Calculated properties

| compound | space group | theory | result |
|---|---|---|---|
| Ti₃SbO₂ | #164 | HISS | calculated band gap 0.00 eV |
| W₂B₃ | #63 | HSE06 | density of states within about 0.2 eV of the Fermi level 0.306 states/eV per atom |
| CaMnIrGe₂ | #119 | PBEsol+SOC | density of states within about 0.2 eV of the Fermi level 0.352 states/eV per atom; largest spin moment on one atom 2.648 μB; largest orbital moment on one atom, in size 0.073 μB |
| AgCu₂MnSe₄ | #40 | MACE-MPA-0 (machine-learned potential) | bulk modulus 55 GPa |